DFT results

r2SCAN predicts that ScNi3B2 (P6/mmm, #191) has a density of 6.52 g/cm³, an energy above competing phases of 52 meV/atom, a cohesive energy of 5.57 eV/atom and a states at Fermi level of 0.61 per eV per atom.